{"formula": "Cu3 In2 Sn1", "sg": "P6/mmm, #191", "xc": "DFT (r2SCAN)", "density [g/cm^3]": 8.05, "cohesive energy per atom [eV per atom]": 3.28, "total density of states (TDOS) at EF [per eV per atom]": 0.319}
{"formula": "Cu2InS3", "sg": "Cc", "xc": "DFT (r2SCAN)", "modulus of rigidity (G) [GPa]": 25, "E [GPa]": 67}
{"formula": "Ga2 Ni5 Zn3", "sg": "C2/m, #12", "xc": "DFT (r2SCAN)", "formation enthalpy [eV per atom]": -0.32}
{"formula": "As1 N35 Sb4", "sg": "P1, #1", "case": "non-spin-polarized", "xc": "r²SCAN+rVV10", "formation enthalpy [eV per atom]": 0.59}